According to DFT-PBEsol, MgSbSe2I [C2/m] (remark: without LO-TO splitting) has a highest Γ-point phonon frequency of 273 cm-1.
According to DFT-PBEsol, La4Ag3Cu [P4/mmm] (remark: without LO-TO splitting) has a highest Γ-point phonon frequency of 112 cm-1.